Simulation summary

DFT (r2SCAN) gives tetragonal AgMoHf2 (P4/mmm, No. 123) a modulus of elasticity in shear of 47.3 GPa, an elastic modulus of 127 GPa, a transverse contraction ratio of 0.34, a mass density of 12.3 g/cc, a bulk modulus −V(∂P/∂V) of 133 GPa and an elastic anisotropy (universal index) of 0.15. DFT (r2SCAN) predicts that hexagonal Ni4NdB (P6/mmm, No. 191) has a modulus of elasticity in shear of 77.9 GPa, an elastic modulus of 202 GPa, a transverse contraction ratio of 0.30, a mass density of 8.55 g/cc, a bulk modulus −V(∂P/∂V) of 164 GPa and an elastic anisotropy (universal index) of 0.06.